Calculated properties

compound  symmetry  case  functional  remark  total-energy difference E − E(ordered P3m1) [meV per atom]
trigonal Sn2SSe3  P-3m1, no. 164  P-3m1 ordering, 12% unlike pairs  r2SCAN+D3(BJ)  doubtful: it includes the strain energy of another functional's geometry  0.145
trigonal WSSe  P-3m1, no. 164  -  DFT (LDA)  doubtful: it includes the strain energy of another functional's geometry  2.283